Calculated properties

[HSE06] Al2MgO4 spinel [Fd-3m], magnesium-site sodium (remark: a lower state may be missing; not checked against measurements): emission width at 300 K (electron capture at charge 0) = 0.81 eV
[DD-RSH-CAM] ordered Hf0.5Zr0.5O2 [Cmmm], hafnium-site tantalum (remark: this method missed its lab check on levels): emission width at 300 K (hole capture at charge 0) = 0.76 eV